Calculated properties

We ran PBEsol+D3 on a Be-for-Cd substitution (BeCd) in ilmenite CdO3Sn in R-3 (1 of 8 replaced) and found that its calculated widest DOS gap near the Fermi level E_F is 1.135 eV and its calculated E_LUMO − E_HOMO is 1.135 eV. When undoped CdO3Sn (ilmenite, R-3) is measured, the band gap is 3.07 eV.
When a Sb-for-Ge substitution (SbGe) (site 5 of 5) in CGe in P3m1 (x_Sb = 5%) is calculated with GFN1-xTB (tight binding) (remark: doubtful), the calculated widest DOS gap near the Fermi level E_F is 1.372 eV.
We ran DFT (PBEsol) on neutral interstitial F (F_i) in Cd6SSe2Te3 in C222 (24-atom supercell) and found that its calculated widest DOS gap near the Fermi level E_F is 0.602 eV and its calculated E_LUMO − E_HOMO is 0.000 eV.
When a Cd-for-Ga substitution (CdGa) (site 3 of 4) in Ga2InP3 in P3m1 (1 of 12 replaced) is calculated with BLYP, the calculated widest DOS gap near the Fermi level E_F is 0.787 eV and the calculated E_LUMO − E_HOMO is 0.000 eV.